Calculated properties

[LAK on r2SCAN geometries] reduced-density amorphous InGaZnO₄ (ρ = 5.53 g cm⁻³), Ga atom (bonded to 4 O; 3.93 Å from the defect) at an O vacancy holding one H (charge -1; as H on metal; the missing O was bonded to 1 In, 1 Ga and 2 Zn; nearest metals Zn at 1.9 Å, Ga at 1.9 Å, In at 2.3 Å, Zn at 2.4 Å and Ga at 3.5 Å) (remark: such values missed their lab check; a learned potential made the glass; it may ionize in a larger cell; metals trap two of the electrons, and in HSE06 such forms are almost never as stable as charge +1): ⁷¹Ga C_Q = -14.1 MHz